Computed values

Rh8Sn intermetallic (I4/mmm), (001) surface plane, 5.8 Å thick film / HSE06 (remark: doubtful: it includes the strain energy of another functional's geometry) / specific surface energy: 2.29 J m⁻²
trirutile Ta2MgO6, Mo_{Mg}, sublattice concentration 1/4 / r2SCAN (remark: doubtful: two programs disagree under PBEsol) / maximum local spin moment: 1.372 Bohr magnetons
ordered In0.25Al0.75As0.75Sb0.25 (P3m1), As_{Sb} (q = 0), 32 atoms/cell / TASK / calculated max. energy gap near EF: 1.661 eV / calculated E_gap (HOMO-LUMO): 1.661 eV
YPt2Ge2 (P4/nmm) / SevenNet-l3i5 (machine-learned potential) (remark: doubtful: it relaxed to a cell whose proportions differ from the given one's by over 8%) / E_form: -0.89 eV per atom
PtPd2Al intermetallic (I4/mcm), (101) surface plane, 11.1 Å thick film / PET-OMAD-S (machine-learned potential) / specific surface energy: 1.59 J m⁻²
Cr2SbTe6 (P-31m), (11-20) surface plane, 10.5 Å thick film / PBEsol (remark: not the ground state) / magnetization M: 0.46 μB per atom
W4Cr5 intermetallic (I4/mmm), (100) surface plane, 8.9 Å thick film / HISS / average DOS within approximately ±0.2 eV of the Fermi level: 0.471 states/eV per atom
SrYF5 (C2/c), H substituting for F (2-fold site), 1 in 20 / r2SCAN+D3(BJ)-ATM (remark: doubtful: it includes the strain energy of another functional's geometry) / substitutional energy: 5.35 eV
Fe2B2O5 (P-1), V_{O} (q = 0) (site 2 of 5), 36 atoms/cell / HISS / total spin moment ms of the cell: 32 Bohr magnetons / maximum local spin moment: 3.624 Bohr magnetons
Y4AsTe3 (I4/mmm) / r2SCAN / average volume per atom: 28.3 Å³ per atom
AlGa5N3As3 (P31m) / PBEsol / average volume per atom: 16.5 Å³ per atom
zirconium telluride Zr5Te4 (I4/m), Bi_{Zr} (12-fold site), sublattice concentration 1/15 / r2SCAN / unit cell dimension a: 11.00 Å / lattice parameter c: 3.778 Å / average distance from the impurity site to the 12 nearest atoms: 3.228 Å / relative variation of the volume per atom: -0.104 %